{"formula": "alpha-quartz silica", "case": "(0001) surface, 10.9 Å slab", "measured": "SiO2 (quartz, P3121): mean surface energy 0.78 J/m² (powder)", "xc": "MACE-MPA-0 (machine-learned potential)", "surface energy per unit area [J m-2]": 2.20}